Calculated properties

| compound | symmetry | system | measured | functional | remark | result |
|---|---|---|---|---|---|---|
| TaPd6Bi | P4/mmm | Cd substituting for Pd (next to 8 Pd and 4 Ta), 1 in 24 | - | DFT-r2SCAN | - | lattice parameter along the a axis 4.040 Å; lattice parameter c 8.101 Å; mean dopant-site bond length (CN = 12) 2.805 Å; relative variation of the volume per atom 1.256 % |
| Ti₂Co(110) slab | I4/mmm | 10.4 Å thick film | bulk Ti2Co (Fd-3m): band gap 0 eV (a metal, no gap) | BLYP | - | calculated bandgap energy 0.00 eV |
| Nb₂Pt(101) slab | I4/mcm | 10.0 Å thick film | - | DFT-r2SCAN | - | surface energy σ 2.48 J/m^2 |
| Ag₂GaAl₄ | R-3m | - | - | SevenNet-0 (machine-learned potential) | - | bulk elastic modulus 77 GPa |
| Cd₂Hg₂STe₃ | Pmm2 | neutral tellurium vacancy (site 2 of 3), 32-atom supercell, elemental reference states | - | DFT-PBEsol | - | defect formation energy 1.70 eV |
| Ag7Cu2 | C2/m | neutral Ag vacancy (site 3 of 4), 36-atom cell | - | DFT-r2SCAN | - | density of states within about 0.4 eV of the Fermi energy 0.278 states/eV per atom |
| Ti₂GeN | R-3m | neutral titanium vacancy, 28-site supercell | - | GAM | - | density of states within about 0.4 eV of the Fermi energy 0.626 states/eV per atom |
| CaPt₄Ge₂ | P4₂/mnm | - | - | DFT-PBEsol | - | density of states within about 0.4 eV of the Fermi energy 0.422 states/eV per atom; modulus of rigidity (Hill average) 48.44 GPa; E_VRH 132.9 GPa; elastic constant C11 214.8 GPa; elastic constant C12 157.3 GPa; elastic constant C13 140.5 GPa |
| MgCu₂GeS₃Se | Cm | - | - | DFT-HSE06 | - | lattice parameter along the a axis 7.809 Å; length of lattice vector b 7.782 Å; lattice parameter c 6.578 Å; ρ 4.098 g/cm³; average nearest-neighbor distance 2.298 Å; mean interatomic distance between germanium and its 4 nearest neighbouring atoms 2.268 Å |
| InRhF₆ | R-3 | rhodium-site manganese, 1-in-4 replacement | - | BEEF-vdW | - | largest atomic spin magnetic moment 3.767 μB |
| SrPd2Al | R-3m | (10-10) surface, 10.0 Å film | - | optB88-vdW | doubtful | density of states within about 0.2 eV of the Fermi energy 0.498 states/eV per atom |
| MgLaCu₂Ga₂(10-10) slab | P-3m1 | 11.0 Å thick film | - | BLYP | - | density of states within about 0.2 eV of the Fermi energy 0.670 states/eV per atom |
| Co₅GeSi₄(110) slab | P4/m | 13.6 Å thick film | - | DFT-r2SCAN | - | surface energy σ 0.88 J/m^2 |
| RuCu(11-20) slab | P-6m2 | 7.8 Å thick film | - | DFT-r2SCAN | - | average nearest-neighbor distance 2.488 Å; distance between the top and bottom atomic planes of the slab 6.231 Å; min. internuclear distance 2.463 Å |
| YPd₇Si₂(100) slab | I4/mmm | 4.0 Å thick film | - | DFT-HSE06 | - | E_vac − E_F 4.19 eV |
| Ru₂CoNi₂Al₅(110) slab | P4mm | 4.2 Å thick film | - | r2SCAN+rVV10 | - | density of states within about 0.2 eV of the Fermi energy 0.797 states/eV per atom |
| LaY₂In | I-4m2 | - | - | MACE-MPA-0 (machine-learned potential) | - | volume per atom 30.1 Å³ per atom |
| Ba₄As | R-3m | barium-site lanthanum (12-fold site), 1-in-28 replacement | - | r2SCAN+SOC | doubtful: it includes the strain energy of another functional's geometry | substitutional energy 1.18 eV |
| Ba₅Zn₄Cd₂ | Amm2 | - | - | PET-OMat-S (machine-learned potential) | - | bulk elastic modulus 18 GPa |
| NbWIrO₉ | P3 | oxygen-site chlorine (next to 1 Ir and 1 W), 1-in-27 replacement | - | HSEsol | doubtful: the cell isn't fully relaxed | density of states within about 0.4 eV of the Fermi energy 0.143 states/eV per atom |
| WMo₂CrN₄ | P3m1 | chromium-site tin (site 1 of 2), Sn doping level: 25% | - | DFT-PBEsol | - | relative variation of the volume per atom 5.572 % |
| Cd₄Zn₃S₇ | Imm2 | - | - | Stillinger-Weber (force field) | - | modulus of rigidity (Hill average) 33.21 GPa; E_VRH 86.18 GPa; ν (Hill average) 0.297 |
| Cs2TiClBr5 | I4mm | (100) surface, 14.9 Å film | - | DFT-PBEsol | - | calculated bandgap energy 1.53 eV |
| PbSn₄SeTe₄(100) slab | I4/mmm | 4.4 Å thick film | - | rev-vdW-DF2 | - | valence band maximum below the vacuum level 4.73 eV |
| Ti2In | P63/mmc | neutral C interstitial, 36-atom cell, from the pure elements | - | SevenNet-l3i5 (machine-learned potential) | doubtful: the cell, or its vacuum, may be too small for this result | defect formation energy -0.89 eV |
| Ba₂GeO₂Te₂ | P2₁/m | - | - | DFT-HSE06 | - | electron effective mass 0.24 m_0 |
| Ti3FeRh2 | P4/mmm | - | - | PET-OMat-S (machine-learned potential) | - | formation energy -0.63 eV per atom |
| La₂Ni₂GeSi | P4mm | neutral germanium antisite on the silicon site, 24-site supercell | - | MVS | - | density of states within about 0.4 eV of the Fermi energy 0.775 states/eV per atom |
| Ba₅ZnIn₂(010) slab | Pbam | 14.1 Å thick film | - | r2SCAN+SOC | - | density of states within about 0.2 eV of the Fermi energy 0.745 states/eV per atom |
| CdMnBr₄ | R-3m | neutral cadmium vacancy, 24-site supercell | - | r2SCAN+rVV10 | - | mean outward NN displacement Δr around the defect 0.005 Å; maximum change in position of a host atom 0.043 Å |
| CaLa₂Se₄ | P2/m | neutral selenium vacancy (5-fold site), 28-site supercell | - | DFT-r2SCAN | - | mean outward NN displacement Δr around the defect 0.093 Å; maximum change in position of a host atom 0.178 Å |
| VPt3 | P63/mmc | (0001) surface, 4.5 Å film | - | DFT-HSE06 | - | calculated bandgap energy 0.00 eV |